DFT results

1. 4H-SiC, sulfur dopant on a carbon site, 4H polytype, C(h) site, q = +2, no phonon-carrier scattering, defect concentration 1×10²⁰ cm⁻³: r²SCAN + T-matrix and Boltzmann transport (remark: this method missed its lab check on dopants that give free carriers) mean inverse phonon lifetime at 2 THz from the defect mass difference alone 0.037 ns⁻¹, mean inverse phonon lifetime at 3 THz from the defect mass difference alone 0.20 ns⁻¹, mean inverse phonon lifetime at 4 THz from the defect mass difference alone 0.71 ns⁻¹, mean inverse phonon lifetime at 6 THz from the defect mass difference alone 5.2 ns⁻¹, mean inverse phonon lifetime at 8 THz from the defect mass difference alone 32 ns⁻¹, mean inverse phonon lifetime at 12 THz from the defect mass difference alone 18 ns⁻¹
2. ZnO, erbium dopant on a zinc site, charge state +1, free-carrier scattering neglected, defect concentration 1 × 10²⁰ cm⁻³: r²SCAN + T-matrix and Boltzmann transport (remark: this method missed its lab check on dopants that give free carriers) mean inverse phonon lifetime at 1.5 THz from the defect mass difference alone 4.8 ns⁻¹, mean inverse phonon lifetime at 2 THz from the defect mass difference alone 37 ns⁻¹, mean inverse phonon lifetime at 3 THz from the defect mass difference alone 29 ns⁻¹, mean inverse phonon lifetime at 4 THz from the defect mass difference alone 24 ns⁻¹
3. ZnInGaO4 (R3m, #160), cobalt dopant on a gallium site, ordered structure, neutral charge state, 2 unpaired electrons, defect concentration 1×10²⁰ cm⁻³: PBEsol (partly with r²SCAN force constants) + T-matrix and Boltzmann transport (remark: the same calculation in r2SCAN missed its lab check; leaves out scattering by the defect's spin or reorientation; the real, disordered material conducts heat much less well) mean inverse phonon lifetime at 0.5 THz from the defect mass difference alone 0.00015 ns⁻¹, mean inverse phonon lifetime at 1 THz from the defect mass difference alone 0.0023 ns⁻¹, mean inverse phonon lifetime at 1.5 THz from the defect mass difference alone 0.012 ns⁻¹, mean inverse phonon lifetime at 2 THz from the defect mass difference alone 0.036 ns⁻¹, mean inverse phonon lifetime at 3 THz from the defect mass difference alone 0.087 ns⁻¹, mean inverse phonon lifetime at 4 THz from the defect mass difference alone 0.58 ns⁻¹
4. alpha-Al2O3, chlorine dopant on an oxygen site, charge state +1, free-carrier scattering neglected, defect concentration 1 × 10²⁰ cm⁻³: r²SCAN + T-matrix and Boltzmann transport (remark: this method missed its lab check on dopants that give free carriers) mean inverse phonon lifetime at 2 THz from the defect mass difference alone 0.037 ns⁻¹, mean inverse phonon lifetime at 3 THz from the defect mass difference alone 0.21 ns⁻¹, mean inverse phonon lifetime at 4 THz from the defect mass difference alone 0.75 ns⁻¹, mean inverse phonon lifetime at 6 THz from the defect mass difference alone 6.4 ns⁻¹, mean inverse phonon lifetime at 8 THz from the defect mass difference alone 23 ns⁻¹, mean inverse phonon lifetime at 12 THz from the defect mass difference alone 30 ns⁻¹
5. α-Ga2O3, fluorine dopant on an oxygen site, charge state +1, free-carrier scattering neglected, defect concentration 1 × 10²⁰ cm⁻³: r²SCAN + T-matrix and Boltzmann transport (remark: this method missed its lab check on dopants that give free carriers) mean inverse phonon lifetime at 1.5 THz from the defect mass difference alone 0.00039 ns⁻¹, mean inverse phonon lifetime at 2 THz from the defect mass difference alone 0.0012 ns⁻¹, mean inverse phonon lifetime at 3 THz from the defect mass difference alone 0.0055 ns⁻¹, mean inverse phonon lifetime at 4 THz from the defect mass difference alone 0.015 ns⁻¹, mean inverse phonon lifetime at 6 THz from the defect mass difference alone 0.013 ns⁻¹, mean inverse phonon lifetime at 8 THz from the defect mass difference alone 0.69 ns⁻¹
6. Si, substitutional carbon atom, charge q = 0, n_def = 1×10²⁰ cm⁻³: PBEsol (partly with r²SCAN force constants) + T-matrix and Boltzmann transport (remark: the same calculation in r2SCAN missed its lab check) mean inverse phonon lifetime at 1 THz from the defect mass difference alone 0.010 ns⁻¹, mean inverse phonon lifetime at 1.5 THz from the defect mass difference alone 0.054 ns⁻¹, mean inverse phonon lifetime at 2 THz from the defect mass difference alone 0.18 ns⁻¹, mean inverse phonon lifetime at 3 THz from the defect mass difference alone 1.8 ns⁻¹, mean inverse phonon lifetime at 4 THz from the defect mass difference alone 9.4 ns⁻¹, mean inverse phonon lifetime at 6 THz from the defect mass difference alone 30 ns⁻¹
7. zinc-blende GaAs (F-43m), H on As's site, neutral, H relaxed off the site, like an interstitial beside a vacancy, 1e20 defects/cm³: r²SCAN + T-matrix and Boltzmann transport (remark: this method missed its lab check; rough, as an atom is too loosely held to be harmonic) mean inverse phonon lifetime at 0.5 THz from the defect mass difference alone 0.012 ns⁻¹, mean inverse phonon lifetime at 1 THz from the defect mass difference alone 0.19 ns⁻¹, mean inverse phonon lifetime at 1.5 THz from the defect mass difference alone 1.1 ns⁻¹, mean inverse phonon lifetime at 2 THz from the defect mass difference alone 5.3 ns⁻¹, mean inverse phonon lifetime at 3 THz from the defect mass difference alone 28 ns⁻¹, mean inverse phonon lifetime at 4 THz from the defect mass difference alone 11 ns⁻¹
8. GaN, molybdenum dopant on a gallium site, charge state +3, free-carrier scattering neglected, defect concentration 1 × 10²⁰ cm⁻³: HSE06 (partly with r²SCAN force constants) + T-matrix and Boltzmann transport (remark: the same calculation in r2SCAN missed its lab check on dopants that give free carriers; from a small supercell, whose images affect the defect strongly) mean inverse phonon lifetime at 1 THz from the defect mass difference alone 0.0064 ns⁻¹, mean inverse phonon lifetime at 1.5 THz from the defect mass difference alone 0.035 ns⁻¹, mean inverse phonon lifetime at 2 THz from the defect mass difference alone 0.12 ns⁻¹, mean inverse phonon lifetime at 3 THz from the defect mass difference alone 0.94 ns⁻¹, mean inverse phonon lifetime at 4 THz from the defect mass difference alone 7.3 ns⁻¹, mean inverse phonon lifetime at 6 THz from the defect mass difference alone 11 ns⁻¹
9. AlN, beryllium dopant on an aluminum site, charge state -1, free-carrier scattering neglected, defect concentration 1 × 10²⁰ cm⁻³: r²SCAN + T-matrix and Boltzmann transport (remark: this method missed its lab check on dopants that give free carriers) mean inverse phonon lifetime at 2 THz from the defect mass difference alone 0.048 ns⁻¹, mean inverse phonon lifetime at 3 THz from the defect mass difference alone 0.23 ns⁻¹, mean inverse phonon lifetime at 4 THz from the defect mass difference alone 0.71 ns⁻¹, mean inverse phonon lifetime at 6 THz from the defect mass difference alone 3.5 ns⁻¹, mean inverse phonon lifetime at 8 THz from the defect mass difference alone 19 ns⁻¹, mean inverse phonon lifetime at 12 THz from the defect mass difference alone 72 ns⁻¹
10. zinc-blende Ge0.5Si0.5 (F-43m, #216), tantalum dopant on a germanium site, modeled as ordered, net defect charge -1 e, 2S = 2, defects at 1 × 10²⁶ m⁻³, scattering by free carriers omitted: PBEsol (partly with r²SCAN force constants) + T-matrix and Boltzmann transport (remark: the same calculation in r2SCAN missed its lab check on dopants that give free carriers; leaves out scattering by the defect's spin or reorientation; from a small supercell, whose images affect the defect strongly; the real, disordered material conducts heat much less well) mean inverse phonon lifetime at 0.5 THz from the defect mass difference alone 0.029 ns⁻¹, mean inverse phonon lifetime at 1 THz from the defect mass difference alone 0.63 ns⁻¹, mean inverse phonon lifetime at 1.5 THz from the defect mass difference alone 7.0 ns⁻¹, mean inverse phonon lifetime at 2 THz from the defect mass difference alone 110 ns⁻¹, mean inverse phonon lifetime at 3 THz from the defect mass difference alone 32 ns⁻¹, mean inverse phonon lifetime at 4 THz from the defect mass difference alone 31 ns⁻¹